First-principles data

With HSE12s, we obtain for a sheet of Hf2TaSSe5 (Cm) (1 layer) (remark: doubtful) a work function of 5.02 eV.
Calculations on a (001)-oriented NbRhNi₂ surface (#59) (slab thickness = 9.2 Å) with hybrid DFT (HSE06) yield a work function of 4.64 eV.
Calculations on a (110)-oriented La₃Ni₄Si₂ surface (#12) (slab thickness = 14.9 Å) with DFT (LDA) yield a work function of 3.59 eV.
With DFT (r2SCAN), we obtain for a (11-20)-oriented hcp tin surface (slab thickness = 11.8 Å) a work function of 4.18 eV. In experiments on Sn (β, I41/amd), the work function is 4.5 eV (outgassed surface, photoelectric threshold).
With DFT (r2SCAN), we obtain for a (110)-oriented FePdAl₂ surface (#123) (slab thickness = 6.2 Å) (remark: doubtful) a work function of 4.78 eV.
With optB88-vdW, we obtain for a (11-20)-cut slab of Zr₄GeC₂As (ca. 8 Å thick, outermost zirconium exchanged for hafnium) a work function of 3.97 eV.
Calculations on a (110)-oriented TaNb₂W₃ surface (#123) (slab thickness = 6.8 Å) with HISS+SOC yield a work function of 4.92 eV.
Calculations on the (110) surface of MgRuGa (I4mm) (6.7 Å film) with MS1 yield a work function of 4.15 eV.